According to r2SCAN, Si substituting for In (next to 1 As and 5 Sb) in In7As3Sb4 (C2/m) (1 in 21) has a substitution energy of 0.83 eV.
According to SevenNet-0 (machine-learned potential), Bi substituting for Sb (next to 4 Ga) in Ga2AlSb3 (P31m) (1 in 18) has a substitution energy of 0.31 eV.
At the r2SCAN level, a Co_Be center in zinc-blende beryllium sulfide (F-43m, #216) (1 out of 27) shows a substitution energy of 1.76 eV.
At the vdW-DF3-opt1 level, Sb substituting for Sn (site 1 of 3) in Pb4Sn3S5Se2 (Cm) (1 in 9) (remark: doubtful: it includes the strain energy of another functional's geometry) shows a substitution energy of 1.03 eV.
At the r2SCAN level, a Na_Zr center in Ga5 Mn1 Zr1 (P4/mmm, #123) (1 out of 4) (remark: doubtful) shows a substitution energy of 1.77 eV.
According to OFR2, Ga substituting for Ge (site 1 of 2) in Y8AuGe5 (I-4) (1 in 10) (remark: doubtful: it includes the strain energy of another functional's geometry) has a substitution energy of 1.13 eV.
According to r2SCAN, a Hf_V center (8-fold site) in Ru5 V3 (Pbam, #55) (1 out of 12) (remark: doubtful) has a substitution energy of 0.45 eV.
At the HSE06 level, a Ba_K center in Fe2 K2 O5 Rb4 (Cm, #8) (1 out of 4) (remark: doubtful: it includes the strain energy of another functional's geometry) shows a substitution energy of -0.04 eV.
According to N12, a Pd_Rh center in Rh1 Sn2 (I4/mcm, #140) (1 out of 8) has a substitution energy of 0.17 eV.
According to r2SCAN, a Sn_Si center in Si1 W2 (I4/mcm, #140) (1 out of 8) has a substitution energy of 4.26 eV.
At the PBEsol level, a Cd_Al center in Ag1 Al1 Cu2 S4 (I-42m, #121) (1 out of 4) shows a substitution energy of 2.19 eV.
At the r²SCAN+SOC level, Nb substituting for Zr in HfZrAsP (P63mc) (1 in 8) (remark: doubtful: it includes the strain energy of another functional's geometry) shows a substitution energy of 1.46 eV.
At the PET-MAD-S 1.6 (machine-learned potential) level, a Zn_W center (8-fold site) in As3 W2 (C2/m, #12) (1 out of 12) shows a substitution energy of 1.42 eV.
At the AM05 level, a Hf_Ca center in Ca2 Pt3 Rh1 Si4 (C222, #21) (1 out of 6) (remark: doubtful: it includes the strain energy of another functional's geometry) shows a substitution energy of 0.53 eV.
At the PBEsol level, a F_Cl center in potassium hexachloromanganate(IV) (Fm-3m, #225) (1 out of 24) shows a substitution energy of -1.70 eV.
At the BEEF-vdW level, a Pb_Sb center in Ge2 Pd6 Sb1 (P31m, #157) (1 out of 6) (remark: doubtful: it includes the strain energy of another functional's geometry) shows a substitution energy of 0.80 eV.
According to MS-PBEl, a Sn_Sb center (next to 3 Pt) in Ba2 Cu1 Pt1 Sb2 (P-6m2, #187) (1 out of 8) (remark: doubtful: it includes the strain energy of another functional's geometry) has a substitution energy of 0.78 eV.
According to MACE-MPA-0 (machine-learned potential), a Pt_Rh center (site 1 of 2) in Al16 Rh7 Ti6 (Fm-3m, #225) (1 out of 7) has a substitution energy of -0.52 eV.
At the PBEsol level, Al substituting for Si in LaMn2BSi2 (P4/mmm) (1 in 8) shows a substitution energy of 0.56 eV.
At the r²SCAN+SOC level, a Be_Si center in hexagonal yttrium disilicide (1 out of 16) shows a substitution energy of -0.79 eV.
According to r2SCAN, a Te_S center (site 1 of 2) in Cd1 Cu2 S3 Se1 Si1 (Cm, #8) (1 out of 12) has a substitution energy of 1.24 eV.
According to PBEsol, a Sc_Ti center (site 1 of 2) in C5 Mo1 Ti4 (R-3m, #166) (1 out of 16) has a substitution energy of 1.12 eV.
According to PET-OMat-S (machine-learned potential), a Br_Se center in a sheet of Cd1 P1 S1 Se2 (1 out of 12) has a substitution energy of 0.00 eV.
At the PBEsol level, a Cd_In center in ordered PdIn₀.₅Ga₀.₅ (P6₃/mmc, #194) (1 out of 8) (remark: doubtful) shows a substitution energy of 0.48 eV.
According to PET-OMat-S (machine-learned potential), a Te_I center in Ag1 Cu2 I4 (I-4, #82) (1 out of 20) has a substitution energy of 0.97 eV.
According to r²SCAN+D3(BJ), vanadium substituting for Ti in O6 Se2 Ti1 (R3, #146) (1 out of 4) has a substitution energy of 2.75 eV.
According to r²SCAN+D3(BJ), a Na_K center in C1 K1 N1 Se1 (P2₁/c, #14) (1 out of 8) (remark: doubtful: the cell isn't fully relaxed) has a substitution energy of 0.41 eV.
At the HSE06 level, a Ti_Cd center in cadmium indate (I4₁/amd, #141) (1 out of 4) (remark: doubtful: it includes the strain energy of another functional's geometry) shows a substitution energy of -2.29 eV.
According to optPBE-vdW, a Cs_Ba center in Ag3 Ba1 In4 (P4/mmm, #123) (1 out of 4) has a substitution energy of 1.42 eV.
At the PBEsol+D3(BJ) level, an Ag_Ca center in Ba1 Ca2 Mg1 O8 Si2 (P-3, #147) (1 out of 6) (remark: doubtful: it includes the strain energy of another functional's geometry) shows a substitution energy of 8.01 eV.
According to LDA, a Pb_Nb center in indium niobate (P2/c, #13) (1 out of 4) (remark: doubtful: it includes the strain energy of another functional's geometry) has a substitution energy of 8.87 eV.
At the r²SCAN+rVV10 level, a Cd_Ag center in Ag1 Al2 Li1 Se4 (I-42m, #121) (1 out of 5) shows a substitution energy of 0.97 eV.